Calculated properties

When the reaction H2O(g) → OH* + H* (dissociative adsorption; OH goes to the Ga atom and H to the N atom) at two bonded surface atoms (bare Ga and bare N) on clean GaN (11-20) (A = 1.14 nm² per surface cell) is calculated with transition-state theory on HSE06-D3(BJ)//r2SCAN+rVV10 (remark: r2SCAN+rVV10 missed its lab check on barriers), the log10 of the rate of crossing the barrier in s⁻¹ (from the gas at 1 Torr, per free site, 700 °C) is 4.4, the log10 of the rate of crossing the barrier in s⁻¹ (from the gas at 1 Torr, per free site, 900 °C) is 4.1, the log10 of the rate of crossing the barrier in s⁻¹ (from the gas at 1 Torr, per free site, 1100 °C) is 3.9, the log10 of the rate constant of crossing the barrier in s⁻¹ (from the adsorbed state, 700 °C) is 8.2, the log10 of the rate constant of crossing the barrier in s⁻¹ (from the adsorbed state, 900 °C) is 9.1 and the log10 of the rate constant of crossing the barrier in s⁻¹ (from the adsorbed state, 1100 °C) is 9.8.
We ran HSE06 ΔSCF on r2SCAN+rVV10 geometries on a C atom (in a molecule with no bond to the surface; bonded to 3 H and C; one of 4 alike) of intact adsorbed Si(OEt)4 on a-SiO2 with CH3 bonded to surface Si at 4.1 groups/nm² (surface concentration Γ = 0.69 nm⁻²) (remark: not checked against measurements; one small patch, and a learned potential made the glass) and found that its core-level C 1s binding-energy shift (relative to C bonded to 3 H and C in gaseous Si(OEt)4) is -1.11 eV.
When the aqueous conversion of [MoOF3(OH)2]²⁻ (octahedral, doublet) to [MoO2F3]²⁻ (trigonal bipyramidal, doublet) (reaction balanced with liquid water) is calculated with LC-ωPBE-D3(BJ)/SMD//B3LYP-D4 with no outer waters (remark: not checked against measurements), the standard Gibbs energy change at 25 °C is 16.7 kJ/mol.
We ran rev-vdW-DF2//r2SCAN+rVV10 on the reaction Ge2H6(g) + H* → GeH3* + GeH4(g) (exchange with a surface group; the molecule's Ge atom gives one of its own H atoms to the leaving group, and takes the surface's) at a surface Si atom on hydrogen-covered silicon (111) surface (A = 1.15 nm² per surface cell) (remark: not checked against measurements) and found that its adsorption energy before reaction (negative if bound) is -0.23 eV, its reaction energy (from the separated reactants to the separated products) is -0.18 eV, its reaction energy (from the separated reactants to the adsorbed products, before desorption) is -0.35 eV and its desorption energy of the gaseous product is 0.17 eV.
We ran HSE06 on a Cu_Ga center in β-Ga2O3 (charge -1, spin 1/2, on the Ga site with 6 O at a mean 2.00 Å, about C1 symmetry, nucleus: O with 3 Ga at 1.84 to 2.02 Å and 1 Cu at 2.21 Å, 2.21 Å from the atom with the most spin) (remark: the sign means little, as η is near 1) and found that its quadrupole coupling eQVzz/h of ¹⁷O is 3.31 MHz and its field-gradient asymmetry η is 0.98.
We ran harmonic transition-state theory on r2SCAN+rVV10//rev-vdW-DF2 on the elementary step Al(CH3)ClI* + * → AlClI* + CH3* on Al-terminated Al3Ta(110) (remark: the same calculation in rev-vdW-DF2 missed its lab check on barriers; the saddle has no imaginary mode on a rigid slab) and found that its log10 of the forward rate constant in s⁻¹ (200 °C) is 4.7, its log10 of the forward rate constant in s⁻¹ (300 °C) is 6.1, its log10 of the forward rate constant in s⁻¹ (400 °C) is 7.0, its log10 of the backward rate constant in s⁻¹ (300 °C, per site at unit coverages) is 11.0 and its log10 of the reaction probability per collision from the gas (300 °C) is 0.0.
When a free-standing (010) film of 6 cation layers cut from monoclinic (P21/c) HfO2 (with 1 × (O replaced by 2 Cl) on each face per 26 Å² cell) is calculated with r2SCAN+rVV10 (remark: not checked against measurements; the k-mesh can miss a band edge), the electron affinity (from the bulk band edge, mean of both faces) is 4.05 eV.
When a Zn atom (bonded to 4 O; 2.28 Å from the defect) at interstitial H (charge -1; as a hydroxyl; nearest metals Zn at 2.3 Å, Ga at 2.3 Å, Zn at 2.6 Å, Zn at 2.7 Å and In at 2.7 Å) in amorphous mixed oxide of indium, gallium and zinc in the atomic proportions 4:2:3 is calculated with r2SCAN (remark: such values missed their lab check; a learned potential made the glass; metals trap two of the electrons, and in HSE06 such forms are almost never as stable as charge +1), the quadrupole coupling C_Q of ⁶⁷Zn is 31.1 MHz and the field-gradient asymmetry η is 0.38.
We ran rev-vdW-DF2 on an adlayer of atomic Mo on Si-terminated Mo5Si3(110) (1.01 nm² cell) (remark: at best metastable in rev-vdW-DF2; lies above a mixture of thinner and denser layers in rev-vdW-DF2) and found that its work function (15.9 per nm²) is 4.61 eV and its mean Bader charge per adsorbate (15.9 per nm²) is 0.04 e.
We ran ωB97M-V//ωB97X-D3(BJ) on gaseous BMe2(OtBu) (name: (tert-butoxy)dimethylborane) and found that its C 2p share of the orbital emptied by vertical ionization is 46 %, its O 2p share of the orbital emptied by vertical ionization is 34 %, its H 1s share of the orbital emptied by vertical ionization is 6 %, its B 2p share of the orbital emptied by vertical ionization is 6 % and its root-mean-square radius of the orbital emptied by vertical ionization is 1.9 Å.
When the gas-phase dissociative electron attachment e⁻ + SiPhCl3 → SiCl3 + Ph⁻ is calculated with B2GP-PLYP-D3(BJ)//ωB97X-D3(BJ) (remark: not checked against measurements), the thermochemical threshold energy at 0 K is 3.37 eV.
When the gas-phase reaction Sn(OiPr)4 + H2O → Sn(OH)(OiPr)3 + iPrOH is calculated with r2SCAN-D4//PBE0-D3(BJ) (remark: not checked against measurements; the saddle lies below the separated products; the reactants first form a complex; the barrier from the reactants' complex may be much higher), the activation enthalpy at 298 K (one step, from separated reactants) is -21.7 kJ/mol.
When a single Ta atom adsorbed on Cu(100) is calculated with PBEsol (remark: the same calculation in r2SCAN+rVV10 missed its lab check on barriers; functionals disagree on its spin), the hopping diffusion barrier in the easiest direction is 0.803 eV and the barrier for exchange with a surface atom is 0.568 eV.
When [CeCl2(H2O)7]⁺ dissolved in water (capped square antiprismatic, doublet) is calculated with B3LYP-D4/C-PCM with no outer waters, the highest harmonic wavenumber is 3828 cm-1.
When the etch step *In + *OH + HCl(g) → *In-Cl + H2O(g) (HCl turning OH into H2O, with its Cl going to In; once the site has reacted with 1 HCl) on a-InGaZnO4 surface, no adsorbates (surface area of 1.16 nm² per cell) is calculated with RPBE//r2SCAN+rVV10 (remark: not checked against measurements; one patch of a glass that a learned potential made; other bonds change too; the reference surface relaxed to a lower form), the reaction energy (from the separated reactants to the separated products) is -0.25 eV, the reaction energy (from the separated reactants to the adsorbed products, before desorption) is -1.09 eV and the desorption energy of the gaseous product is 0.84 eV.
When wurtzite GaN doped with 29.2% Sc on the cation sites (zero external stress, random alloy modelled by one Ga34Sc14N48 SQS) is calculated with LDA (remark: not checked against measurements), the longitudinal sound speed along c at open circuit is 7.20 km/s.
When the gas-phase reaction CoCp(CO) + C6H5OH → CoH(OC6H5)Cp(CO) (second reactant: a molecular model of a phenolic hydroxyl; surface modeled: an oxidised carbon mask, or a resist) is calculated with PW6B95-D3(BJ)//ωB97X-D3(BJ) (remark: not checked against measurements), the activation enthalpy at 298 K (from separated reactants, triplet path) is 123.0 kJ/mol.
We ran HSE06 on wurtzite AlN with Li on 12.5% of the cation sites and Si on 25% of the cation sites (stress-free, one quasi-random Al30Si12Li6N48 cell) (remark: the same calculation in r2SCAN+rVV10 missed its lab check) and found that its optical permittivity perpendicular to c is 4.17 and its optical permittivity along c is 4.34.
When the reaction N-H* + AlHMe2 → N-AlMe2* + H2 (AlHMe2 = hydridodimethylaluminium) on a-Si3N4 with 4.3 NH2/nm² and 4.3 NH/nm² (A = 1.16 nm² per cell) is calculated with r2SCAN+rVV10 (remark: not checked against measurements; its edge-sharing tetrahedra may be unusually reactive; one patch of a glass that a learned potential made; the gaseous product is hardly bound there; the slab has a lower form), the reaction energy (from the separated reactants to the adsorbed products) is -1.25 eV.
We ran RPBE ΔSCF on r2SCAN+rVV10 geometries on a surface Ti atom (bonded to H and 8 Si, and to C of the adsorbate; level with the adsorbate-free surface's top heavy atom) beside intact adsorbed AlEt3 on pristine C54 TiSi2(001) (surface concentration Γ = 0.64 nm⁻²) (remark: its lab check passed, but had no case like this; the thin slab distorts; the surface is metastable, as it has a lower form) and found that its core-level Ti 2p3/2 binding-energy shift (relative to the substrate's own line) is 0.50 eV.
When an isolated neutral Mg–La atom pair (energies in the center-of-mass system, collision at zero impact parameter, lowest state found) is calculated with scalar-relativistic r2SCAN (remark: not checked against measurements), the distance of closest approach (at 300 eV) is 0.778 Å, the distance of closest approach (at 1000 eV) is 0.538 Å and the distance of closest approach (at 3000 eV) is 0.3623 Å.
We ran RPBE//rev-vdW-DF2 on Al(CH3)F2 adsorbed on W(110) (remark: the same calculation in rev-vdW-DF2 missed its lab check on binding energies; some starts fell apart, so it may be short-lived) and found that its harmonic free energy of adsorption at 10 Pa (200 °C) is 0.21 eV, its harmonic free energy of adsorption at 10 Pa (300 °C) is 0.47 eV and its harmonic free energy of adsorption at 10 Pa (400 °C) is 0.74 eV.
When the gas-phase reaction SiMe3(NMe2) → SiHMe3 + MeN=CH2 is calculated with transition-state theory on r2SCAN-D4//PBE0-D3(BJ) (remark: not checked against measurements), the log10 of the high-pressure rate constant in s⁻¹ (200 °C) is -22.9, the log10 of the high-pressure rate constant in s⁻¹ (300 °C) is -16.6 and the log10 of the high-pressure rate constant in s⁻¹ (400 °C) is -12.2.
When the short-circuited NiSi2(111)/wz-ZnO(0001)/NiSi2(111) heterostructure with each electrode terminated by its Si plane (abrupt single-domain model, 8 cation planes across the film, NiSi2 (Fm-3m fluorite) lattice-matched to the film by strain) is calculated with HSE06 band edges on the r2SCAN+rVV10 line-up (remark: this method missed its lab check; carriers spilled into the film in r2SCAN+rVV10, so barriers and fields reflect a pinned band edge, not the interface), the electron barrier (interface that the polarization points away from) is -0.30 eV, the electron barrier (interface that the polarization points toward) is 0.43 eV, the hole barrier (interface that the polarization points away from) is 2.85 eV and the hole barrier (interface that the polarization points toward) is 2.12 eV.